Calculated properties

Iron on the ruthenium site (FeRu) (next to 8 Al) in intermetallic TiTa₂Ru₅Al₂ in P4/mmm (4% Fe) was studied in DFT-PBEsol, where its average DOS within approximately ±0.4 eV of the Fermi level equals 0.452 states/eV per atom.

Within DFT-HSE06, a neutral aluminum vacancy (VAl) (6-fold site) in intermetallic Co₂AgCu₂Al₅ in Cm (30-atom cell) (remark: doubtful: the average over energy may be far from the value at the Fermi level itself, and can even change the other way) is found to have an average DOS within approximately ±0.4 eV of the Fermi level of 0.293 states/eV per atom.

Within optB88-vdW, silver on the copper site (AgCu) (site 1 of 3) in intermetallic CoCu₆ in R3̄m (16.7% Ag) is found to have an average DOS within approximately ±0.4 eV of the Fermi level of 0.512 states/eV per atom, a spin polarisation in the vicinity of the Fermi level of -39.53 %, a net spin magnetization integrated over the cell of 1.504 μ_B and a maximum site-projected spin moment of 1.522 μ_B.

intermetallic ZrAuCuNi₃ in R3m was studied in DFT-PBEsol (remark: doubtful: the average over energy may be far from the value at the Fermi level itself, and can even change the other way), where its average DOS within approximately ±0.4 eV of the Fermi level equals 0.566 states/eV per atom.

Within optB88-vdW, BaPb3 in R-3m is found to have an average DOS within approximately ±0.4 eV of the Fermi level of 0.485 states/eV per atom.

intermetallic Ir₂CoNiAl₄ in P4/mmm was studied in DFT (LDA), where its average DOS within approximately ±0.4 eV of the Fermi level equals 0.430 states/eV per atom and its maximum site-projected spin moment equals 0.003 μ_B.

intermetallic SrNiAl₂ in Cmcm was studied in r²SCAN+rVV10, where its average DOS within approximately ±0.4 eV of the Fermi level equals 0.477 states/eV per atom.

Within DFT-PBEsol, Zr3NiSi3 in C2/m is found to have an average DOS within approximately ±0.4 eV of the Fermi level of 0.491 states/eV per atom, an isotropic shear modulus μ (Hill approximation) of 95.48 GPa, a Young's modulus (Voigt–Reuss–Hill average) of 239.4 GPa and a ν (Hill average) of 0.254.

Within DFT-PBEsol, iridium on the rhodium site (IrRh) (site 2 of 3) in calcium ruthenium rhodium silicide Ca₂RuRh₃Si₄ in P4̄m2 (1 in 12) is found to have an average DOS within approximately ±0.4 eV of the Fermi level of 0.383 states/eV per atom.

Platinum on the molybdenum site (PtMo) in MoB (molybdenum monoboride) in C2/c (1 in 14) was studied in LDA (VWN), where its average DOS within approximately ±0.4 eV of the Fermi level equals 0.449 states/eV per atom.

intermetallic RhAl₂ in P6̄2m was studied in HISS, where its average DOS within approximately ±0.4 eV of the Fermi level equals 0.203 states/eV per atom.

A neutral Ta vacancy (site 1 of 3) in Ta6CrAlC4 in P-6m2 (48-atom cell) was studied in DFT-HSE06, where its average DOS within approximately ±0.4 eV of the Fermi level equals 0.211 states/eV per atom.

Within optB88-vdW, Y5Ge3 in P63/mcm is found to have an average DOS within approximately ±0.4 eV of the Fermi level of 0.628 states/eV per atom.

PtPd8As2 in P-1 was studied in r²SCAN+D3(BJ)-ATM, where its average DOS within approximately ±0.4 eV of the Fermi level equals 0.642 states/eV per atom.

Na substituting for Al in WAl12 in Im-3 (1 in 24) was studied in DFT-r2SCAN, where its average DOS within approximately ±0.4 eV of the Fermi level equals 0.364 states/eV per atom.

the strontium scandium antimonide SrScSb in P4/nmm was studied in optB86b-vdW, where its average DOS within approximately ±0.4 eV of the Fermi level equals 1.170 states/eV per atom.

Niobium on the tantalum site (NbTa) (site 2 of 3) in intermetallic Ta₅Rh in P4/mmm (1 in 20) was studied in DFT-PBEsol, where its average DOS within approximately ±0.4 eV of the Fermi level equals 0.820 states/eV per atom.

Tungsten on the scandium site (WSc) in intermetallic ScNiZn₄ in Pmma (1 in 4) was studied in DFT-r2SCAN, where its average DOS within approximately ±0.4 eV of the Fermi level equals 0.411 states/eV per atom.

Within vdW-DF2, iodine on the sulfur site (IS) (next to 3 Mo) in Mo₃NbS₄Se₄ in Pmm2 (1 in 16) is found to have an average DOS within approximately ±0.4 eV of the Fermi level of 0.285 states/eV per atom.

A neutral zirconium vacancy (VZr) in intermetallic Zr₂ZnGa₃ in R3̄m (24-atom cell) was studied in r²SCAN+rVV10, where its average DOS within approximately ±0.4 eV of the Fermi level equals 0.403 states/eV per atom.

Within DFT-r2SCAN, La substituting for Ca in CaPd4P2 in P42/mnm (12.5% La) is found to have an average DOS within approximately ±0.4 eV of the Fermi level of 0.508 states/eV per atom.

Within HSE12s, Nb9Pd25Au2 in Cm (close pair) is found to have an average DOS within approximately ±0.4 eV of the Fermi level of 0.409 states/eV per atom.

NbPd4 in I4/m was studied in DFT-HSE06, where its average DOS within approximately ±0.4 eV of the Fermi level equals 0.532 states/eV per atom.

Within rev-vdW-DF2, cadmium on the gallium site (CdGa) (site 2 of 5) in intermetallic Y₂PdGa₇ in P4̄m2 (1 in 28) is found to have an average DOS within approximately ±0.4 eV of the Fermi level of 0.309 states/eV per atom.

the hafnium zirconium titanium nitride Hf₂ZrTi₃N₆ in P3m1 was studied in DFT-PBEsol, where its average DOS within approximately ±0.4 eV of the Fermi level equals 0.311 states/eV per atom.

Within DFT-PBEsol, a neutral Ca interstitial in CaPt3Cu2 in P6/mmm (36-atom cell) is found to have an average DOS within approximately ±0.4 eV of the Fermi level of 0.559 states/eV per atom.

Within DFT-r2SCAN, the niobium nitride Nb₄N₅ in I4/m is found to have an average DOS within approximately ±0.4 eV of the Fermi level of 0.223 states/eV per atom.

Magnesium on the calcium site (MgCa) in intermetallic CaZn in P6₃/mmc (6.25% Mg) was studied in DFT-PBEsol, where its average DOS within approximately ±0.4 eV of the Fermi level equals 0.719 states/eV per atom.

Indium on the antimony site (InSb) in PtSr₂NSb in P4/mmm (1 in 6) was studied in DFT-PBEsol, where its average DOS within approximately ±0.4 eV of the Fermi level equals 0.349 states/eV per atom.

Tantalum on the barium site (TaBa) in trigonal barium disilicide (5.56% Ta) was studied in WC, where its average DOS within approximately ±0.4 eV of the Fermi level equals 0.393 states/eV per atom.

Within DFT (LDA), GdIn in R-3m is found to have an average DOS within approximately ±0.4 eV of the Fermi level of 2.221 states/eV per atom, a spin polarisation in the vicinity of the Fermi level of -73.30 % and a maximum site-projected spin moment of 6.969 μ_B.

Au substituting for Nb (6-fold site) in Nb3B2 in P4/mbm (1 in 18) was studied in DFT-r2SCAN, where its average DOS within approximately ±0.4 eV of the Fermi level equals 0.354 states/eV per atom.